First-principles data

HISS gives interstitial H near the interface of amorphous Al2O3 on amorphous Si3N4 (2.4 Å into the amorphous Si3N4 from interface 2, bonded to 1 N at charge +1, bonded to 1 Si at charge -1) (remark: one site in one model; shallow levels aren't counted; its depth differs with its charge) a stable charge with the Fermi level at the VBM of amorphous Si3N4 of 1 e and a stable charge with the Fermi level at the CBM of amorphous Si3N4 of -1 e.